Computed values

Task: estimate the hybrid DFT (HSE06) result for FeF4 (space group Cmmm) (+0.75% uniaxial strain along [100]) (remark: not the ground state).
Answer: calculated bandgap energy 2.7 eV